Q: What does HSE06 give for monoclinic ordered Mg<sub>0.25</sub>Cd<sub>0.25</sub>Zn<sub>0.5</sub>Te (Pm) (carriers: both)?
A: The smallest HSE06 direct gap between the top two valence bands near the band edge is 0.10 eV and the HSE06 density-of-states mass max(m<sub>de</sub>, m<sub>dh</sub>) is 0.48 m₀.

Task: estimate the HSE06 result for tetragonal CdIn<sub>2</sub>GeN<sub>4</sub> (I-42m) (carriers: holes).
Answer: smallest HSE06 direct gap between the top two valence bands near the band edge 0.10 eV